First-principles data

* calcium carbide (space group I4/mmm, No. 139): PBEsol theoretical direct gap Eg,dir 2.144 eV